Computed values

According to r2SCAN+rVV10, a loss peak (mostly the umbrella of CH3 bonded to three Ru) in the infrared difference spectrum (after less before, reacting groups only, field normal to the surface, 20 cm-1 line width) of the step Me* → CH2* + H* (earlier: Me is adsorbed alone) on bare Ru(0001) (1.0 nm² cell) (remark: not checked against measurements; the product may have lower forms) has a lost infrared intensity, normalised to one cell and quoted for a single line of matching height of 19 km/mol.
According to r2SCAN+rVV10, a loss peak (mostly the O-H stretch of hydrogen-bonded OH bonded to Si) in the infrared difference spectrum (after less before, reacting groups only, field normal to the surface, 20 cm-1 line width) of the step O-Hf(C5H5)2Cl* + H2O → O-Hf(C5H5)2(OH)* + HCl (earlier: HfCp2Cl2 binds at O-H and loses Cl as HCl) on α-cristobalite SiO2(101) with a single-silanol density of 4.9 nm⁻² (cell area 1.6 nm²) (remark: not checked against measurements; the product may have lower forms) has a lost infrared intensity, normalised to one cell and quoted for a single line of matching height of 160 km/mol.